Crystal; Space group; Case; Theory; Remark; Result
bare C54-TiSi2(001); -; "surface Ti atom (bonded to 8 Si, and to F of the adsorbate; 0.1 Å above the adsorbate-free surface's top heavy atom; one of 2 alike) beside intact adsorbed BF3, coverage 0.64 per nm²"; r2SCAN on r2SCAN+rVV10 geometries; "the thin slab distorts; the surface is metastable, as it has a lower form"; "ground-state q_Bader(Ti) 1.34 e; final-state Bader charge of Ti, including the core-hole charge 0.94 e"
clean TiN(100) surface; -; "surface Ti atom (bonded to 5 N, and to F of the adsorbate; 0.1 Å below the adsorbate-free surface's top heavy atom; one of 2 alike) beside intact adsorbed CF3COOH, at a coverage of 0.86/nm²"; r2SCAN on r2SCAN+rVV10 geometries; at best metastable, as a reacted form is lower; "ground-state q_Bader(Ti) 1.82 e; final-state Bader charge of Ti, including the core-hole charge 1.44 e"
cubic C (carbon); Fd3̄m, cubic; Ti substituting for C at the (111) coherent twin boundary, in the q = 0 charge state; r2SCAN; -; "Bader charge of Ti at the site nearest the fault plane 1.61 e; nearest-neighbour distance of Ti at the site closest to the fault plane 1.818 angstrom; Bader charge on Ti in the bulk-like region far from the fault 1.61 e; nearest-neighbor distance of Ti far from the fault 1.833 angstrom; relaxation volume far from the fault 12.2 Å3"
rutile titania; -; substitutional Ga impurity at the Ti site, charge -1, atom: Ti with 6 O at 1.90 to 2.05 Å, 3.5 Å from the defect; r2SCAN; -; "Ti Bader charge q (ground state) 2.34 e; change in Ti Bader charge relative to the perfect crystal -0.01 e"